Calculated properties

alpha-VSO5 [P4/n] (spins ferromagnetic) was studied in r2SCAN+rVV10, where its magnetic moment equals 0.1 μB/atom.
SrCd2As2 [P-3m1] (on the lattice of SrCu2As2) was studied in r²SCAN, where its mean NN distance equals 2.618 Å and its Cd-site bond length averaged over the 4 nearest neighbours equals 2.597 Å.
Al$_{2}$AsB$_{2}$P$_{3}$ [Amm2, No. 38] was studied in revPBE+D3(BJ), where its calculated energy gap equals 0.5 eV.
Within GFN1-xTB (tight binding), Ga$_{3}$In$_{4}$N$_{8}$Sc [Pm, No. 6] is found to have a lowest zone-centre optic mode frequency (negative when imaginary) of 39.03 1/cm.
Within r2SCAN+D4, AsIn$_{3}$P$_{2}$ [I$\bar{4}$m2, No. 119] (remark: without LO-TO splitting) is found to have a highest Γ-point phonon frequency of 325 1/cm.
Co$_{2}$RhTa [P4/mmm, No. 123] was studied in GGA-PBEsol, where its volume equals 12 Å3/atom.
Cr2WMoN4 [P3m1] was studied in r²SCAN (remark: doubtful: it includes the strain energy of another functional's geometry), where its formation energy equals -0.4 eV per atom.
Within r²SCAN, Ir2Si [P63/mmc] is found to have a density of electronic states g(E) within roughly 0.2 eV on either side of the Fermi level of 0.457 states/eV per atom.
HfGeO4 [I41md] was studied in SevenNet-l3i5 (machine-learned potential) (remark: without LO-TO splitting), where its highest Γ-point phonon frequency equals 808 1/cm.
Within GGA-PBEsol, B2 YRh [Pm-3m] (-2.25% uniaxial strain along [001]) is found to have a density of electronic states g(E) within roughly 0.2 eV on either side of the Fermi level of 0.491 states/eV per atom, an energy difference ΔE with respect to the unstrained lattice of 1.293 meV atom⁻¹ and a uniaxial stress (+ tensile, − compressive) of -1.772 GPa.
Ni2SbBr [P-6m2] was studied in GGA-PBE, where its density of electronic states g(E) within roughly 0.2 eV on either side of the Fermi level equals 0.531 states/eV per atom and its average v$_{F}$ equals 3.999 10⁵ m/s.
CdS$_{4}$Sn$_{3}$ [C2/m, No. 12] was studied in rev-vdW-DF2, where its formation energy equals -0.5 eV per atom.